First-principles data

[rev-vdW-DF2] SiH3N(CH3)2* on NiSi2(111) (Si-terminated) with 15.6 Ni per nm² pre-adsorbed, 1.15 nm² cell: max. Si-H bond length (adsorbate) = 1.77 Å
[rev-vdW-DF2] Si2H6 adsorbed on Si-terminated MnP-type RhSi(011) (axes b < a < c) precovered with 4.4 CH2CHCH2 per nm², 1.58 nm² cell (remark: an adsorbed state may be short-lived): max. Si-H bond length (adsorbate) = 1.50 Å, d(Si–Si) in the adsorbate = 2.34 Å
[rev-vdW-DF2] SiH4 adsorbed on Si-terminated PtSi(011) (axes b < a < c) precovered with 3.8 CH3 per nm², 1.58 nm² cell: max. Si-H bond length (adsorbate) = 1.50 Å